Calculations on FeOCl-type zirconium nitride chloride with r2SCAN+D4 yield a lowest optical phonon frequency of 82 cm^-1, a highest zone-centre phonon wavenumber with the longitudinal-optical (LO) correction of 722 cm^-1 and a total hyperbolic bandwidth of 370 cm^-1.
With r2SCAN+rVV10, we obtain for zirconium tetrachloride [No. 141] a lowest optical phonon frequency of 38 cm^-1 and a highest zone-centre phonon wavenumber with the longitudinal-optical (LO) correction of 359 cm^-1.
With r2SCAN+rVV10, we obtain for ZrNI [Cc] a lowest optical phonon frequency of -19 cm^-1 and a highest zone-centre phonon wavenumber with the longitudinal-optical (LO) correction of 730 cm^-1.
With r2SCAN+rVV10, we obtain for Y2PtSe2 [R-3m] a lowest optical phonon frequency of 61 cm^-1 and a highest zone-centre phonon wavenumber with the longitudinal-optical (LO) correction of 234 cm^-1.
With r2SCAN+rVV10, we obtain for CsHfIO6 [No. 149] a lowest optical phonon frequency of 59 cm^-1 and a highest zone-centre phonon wavenumber with the longitudinal-optical (LO) correction of 720 cm^-1.
With r2SCAN+rVV10, we obtain for Tl2P2S6 [No. 71] a lowest optical phonon frequency of 26 cm^-1, a highest zone-centre phonon wavenumber with the longitudinal-optical (LO) correction of 669 cm^-1 and a Tl vibrational wavenumber (in phase with its own images) of 39 cm^-1.
Calculations on calcium diazenide [No. 139] with r2SCAN yield a lowest optical phonon frequency of 278 cm^-1, a maximum zone-center phonon frequency without the nonanalytic correction of 1570 cm^-1 and an RMS phonon frequency of 578 cm^-1.
With r2SCAN+rVV10, we obtain for indium sulfide [No. 206] a lowest optical phonon frequency of 50 cm^-1 and a highest zone-centre phonon wavenumber with the longitudinal-optical (LO) correction of 344 cm^-1.
With r2SCAN+rVV10, we obtain for ScTeCl [No. 12] a lowest optical phonon frequency of 43 cm^-1 and a highest zone-centre phonon wavenumber with the longitudinal-optical (LO) correction of 326 cm^-1.
Calculations on 4H-lead iodide [No. 186] with r2SCAN+rVV10 yield a lowest optical phonon frequency of 15 cm^-1 and a frequency of the highest phonon mode of 127 cm^-1.
Calculations on LiCuF4 [No. 140] with r2SCAN+rVV10 yield a lowest optical phonon frequency of 48 cm^-1, a highest zone-centre phonon wavenumber with the longitudinal-optical (LO) correction of 694 cm^-1 and a Li vibrational wavenumber (in phase with its own images) of 224 cm^-1.
With r2SCAN+rVV10, we obtain for SrMg2Cl6 [No. 162] a lowest optical phonon frequency of 63 cm^-1, a highest zone-centre phonon wavenumber with the longitudinal-optical (LO) correction of 372 cm^-1, a total hyperbolic bandwidth of 121 cm^-1 and an ω_min of the polar optical modes of 63 cm^-1.
With r2SCAN+rVV10, we obtain for Ba2ReO5(CN) [No. 6] a lowest optical phonon frequency of 42 cm^-1, a highest zone-centre phonon wavenumber with the longitudinal-optical (LO) correction of 2130 cm^-1, a total hyperbolic bandwidth of 307 cm^-1 and an ω_min of the polar optical modes of 42 cm^-1.
Calculations on PdAsP [No. 9] with r2SCAN+rVV10 yield a lowest optical phonon frequency of 100 cm^-1 and a highest zone-centre phonon wavenumber with the longitudinal-optical (LO) correction of 400 cm^-1.
Calculations on niobium oxide dichloride [No. 5] with r2SCAN+rVV10 yield a lowest optical phonon frequency of 101 cm^-1 and a highest zone-centre phonon wavenumber with the longitudinal-optical (LO) correction of 883 cm^-1.
Calculations on LaMg2Ni [No. 63] with r2SCAN yield a lowest optical phonon frequency of 66 cm^-1, a maximum zone-center phonon frequency without the nonanalytic correction of 262 cm^-1 and a La vibrational wavenumber (in phase with its own images) of 87 cm^-1.
With r2SCAN+rVV10, we obtain for K11Na10Cl21 [Imm2] a lowest optical phonon frequency of 41 cm^-1, a highest zone-centre phonon wavenumber with the longitudinal-optical (LO) correction of 247 cm^-1 and a Na vibrational wavenumber (in phase with its own images) of 126 cm^-1.
Calculations on Rb2Ni3Se4 [Fmmm] with r2SCAN+rVV10 yield a lowest optical phonon frequency of 66 cm^-1 and a highest zone-centre phonon wavenumber with the longitudinal-optical (LO) correction of 306 cm^-1.
Calculations on NbO2(ClO2) [No. 4] with r2SCAN+rVV10 yield a lowest optical phonon frequency of 58 cm^-1, a highest zone-centre phonon wavenumber with the longitudinal-optical (LO) correction of 933 cm^-1, a total hyperbolic bandwidth of 653 cm^-1 and an ω_min of the polar optical modes of 58 cm^-1.
With r2SCAN+rVV10, we obtain for TlCNO [No. 46] a lowest optical phonon frequency of -43 cm^-1 and a highest zone-centre phonon wavenumber with the longitudinal-optical (LO) correction of 2110 cm^-1.
Calculations on BaSr3N2Cl2 [No. 160] with r2SCAN+rVV10 yield a lowest optical phonon frequency of 43 cm^-1, a highest zone-centre phonon wavenumber with the longitudinal-optical (LO) correction of 455 cm^-1 and a total hyperbolic bandwidth of 254 cm^-1.
Calculations on Na2PtSe2 [No. 36] with r2SCAN+rVV10 yield a lowest optical phonon frequency of 24 cm^-1, a highest zone-centre phonon wavenumber with the longitudinal-optical (LO) correction of 241 cm^-1 and a total hyperbolic bandwidth of 83 cm^-1.
With r2SCAN+rVV10, we obtain for KF3 [I4/mcm] a lowest optical phonon frequency of 64 cm^-1, a highest zone-centre phonon wavenumber with the longitudinal-optical (LO) correction of 613 cm^-1 and a total hyperbolic bandwidth of 184 cm^-1.
Calculations on bismuth tellurobromide [No. 62] with r2SCAN+rVV10 yield a lowest optical phonon frequency of 18 cm^-1 and a highest zone-centre phonon wavenumber with the longitudinal-optical (LO) correction of 156 cm^-1.
With r2SCAN+rVV10, we obtain for SrSiF6 [R-3m] a lowest optical phonon frequency of -37 cm^-1 and a highest zone-centre phonon wavenumber with the longitudinal-optical (LO) correction of 846 cm^-1.
Calculations on Ba(N3)Cl [P21/m] with r2SCAN+rVV10 yield a lowest optical phonon frequency of 64 cm^-1, a highest zone-centre phonon wavenumber with the longitudinal-optical (LO) correction of 2210 cm^-1 and a total hyperbolic bandwidth of 171 cm^-1.
With r2SCAN+rVV10, we obtain for barium squarate [No. 12] a lowest optical phonon frequency of 114 cm^-1, a highest zone-centre phonon wavenumber with the longitudinal-optical (LO) correction of 1818 cm^-1, a total hyperbolic bandwidth of 326 cm^-1 and an ω_min of the polar optical modes of 114 cm^-1.
With r2SCAN+rVV10, we obtain for phenakite-type FLiBe a lowest optical phonon frequency of 65 cm^-1, a highest zone-centre phonon wavenumber with the longitudinal-optical (LO) correction of 926 cm^-1, a total hyperbolic bandwidth of 145 cm^-1 and an ω_min of the polar optical modes of 113 cm^-1.
Calculations on Ba2IrTaO6 [No. 225] with r2SCAN+rVV10 yield a lowest optical phonon frequency of 126 cm^-1 and a highest zone-centre phonon wavenumber with the longitudinal-optical (LO) correction of 819 cm^-1.
With r2SCAN+rVV10, we obtain for lead chlorofluoride [No. 157] a lowest optical phonon frequency of 53 cm^-1 and a frequency of the highest phonon mode of 323 cm^-1.
With r2SCAN+rVV10, we obtain for ZrNBr [R-3m] a lowest optical phonon frequency of 86 cm^-1 and a highest zone-centre phonon wavenumber with the longitudinal-optical (LO) correction of 664 cm^-1.
With r2SCAN+rVV10, we obtain for thallium bismuth telluride [No. 166] a lowest optical phonon frequency of 46 cm^-1, a highest zone-centre phonon wavenumber with the longitudinal-optical (LO) correction of 130 cm^-1 and a Tl vibrational wavenumber (in phase with its own images) of 45 cm^-1.